Simulation summary

At the r2SCAN+rVV10 level, triclinic NiSe6I2 in No. 2 shows a mass per unit volume of 5.23 g/cm3, a decomposition energy ΔE_d (compound minus competing phases) of 53 meV/atom and an atomisation energy per atom of 2.74 eV/atom.
At the r2SCAN meta-GGA level, Mg2Zr3N5 in I4/mmm shows a mass per unit volume of 5.67 g/cm3, a decomposition energy ΔE_d (compound minus competing phases) of 21 meV/atom, an atomisation energy per atom of 6.11 eV/atom and a total DOS at the Fermi energy of 0.13 per eV per atom.
At the r2SCAN+rVV10 level, In7AsP6 in Cmc21 shows a mass per unit volume of 4.89 g/cm3, a decomposition energy ΔE_d (compound minus competing phases) of 6 meV/atom and an atomisation energy per atom of 3.41 eV/atom.
At the rev-vdW-DF2 level, tetragonal RhHg2 in No. 123 shows a mass per unit volume of 13.03 g/cm3, a decomposition energy ΔE_d (compound minus competing phases) of 27 meV/atom and a total DOS at the Fermi energy of 0.34 per eV per atom.
According to r2SCAN meta-GGA, orthorhombic ThCo2CAs in No. 63 has a mass per unit volume of 9.93 g/cm3, a decomposition energy ΔE_d (compound minus competing phases) of 197 meV/atom, an atomisation energy per atom of 5.62 eV/atom and a total DOS at the Fermi energy of 0.63 per eV per atom.
When PbSc2S4 (orthorhombic) is measured, the density is 4.711 g/cm³ (X-ray density). At the r2SCAN+rVV10 level, cubic PbSc2S4 in No. 227 shows a mass per unit volume of 4.11 g/cm3, a decomposition energy ΔE_d (compound minus competing phases) of 94 meV/atom and an atomisation energy per atom of 5.08 eV/atom.
According to r2SCAN meta-GGA, rhombohedral RbPrO2 in No. 166 has a mass per unit volume of 5.56 g/cm3 and a decomposition energy ΔE_d (compound minus competing phases) of -106 meV/atom.
According to r2SCAN+rVV10, BaCa4Te5 in R-3m has a mass per unit volume of 4.56 g/cm3, a decomposition energy ΔE_d (compound minus competing phases) of 20 meV/atom and an atomisation energy per atom of 4.30 eV/atom.
According to r2SCAN meta-GGA, tetragonal NaCuO in No. 139 has a mass per unit volume of 3.81 g/cm3, a decomposition energy ΔE_d (compound minus competing phases) of -50 meV/atom and an atomisation energy per atom of 3.71 eV/atom.
According to r2SCAN+rVV10, NaLiBi2O6 in P-1 has a mass per unit volume of 6.67 g/cm3 and an atomisation energy per atom of 3.82 eV/atom.
According to r2SCAN+rVV10, trigonal Cs4Zr5O12 in No. 164 has a mass per unit volume of 5.50 g/cm3, a decomposition energy ΔE_d (compound minus competing phases) of 43 meV/atom and an atomisation energy per atom of 6.35 eV/atom.
At the r2SCAN meta-GGA level, Ti3CN in P3112 shows a mass per unit volume of 4.82 g/cm3, a decomposition energy ΔE_d (compound minus competing phases) of -1 meV/atom and a total DOS at the Fermi energy of 0.35 per eV per atom.
At the r2SCAN meta-GGA level, orthorhombic Ti2BiO in No. 71 shows a mass per unit volume of 7.23 g/cm3, a decomposition energy ΔE_d (compound minus competing phases) of 161 meV/atom, an atomisation energy per atom of 4.98 eV/atom and a total DOS at the Fermi energy of 0.53 per eV per atom.
According to r2SCAN meta-GGA, tetragonal RbTa22Nb4S4 in No. 123 has a mass per unit volume of 12.77 g/cm3, a decomposition energy ΔE_d (compound minus competing phases) of 12 meV/atom, an atomisation energy per atom of 7.22 eV/atom and a total DOS at the Fermi energy of 0.91 per eV per atom.
In experiments on ZrW2O8 (P213), the density is 5.072 g/cm³. According to r2SCAN+rVV10, monoclinic zirconium tungstate (ZrW2O8) in No. 11 has a mass per unit volume of 7.10 g/cm3, a decomposition energy ΔE_d (compound minus competing phases) of 110 meV/atom and an atomisation energy per atom of 6.77 eV/atom.
According to r2SCAN+rVV10, CsLi2Sb in R-3m has a mass per unit volume of 3.54 g/cm3, a decomposition energy ΔE_d (compound minus competing phases) of 80 meV/atom and an atomisation energy per atom of 2.33 eV/atom.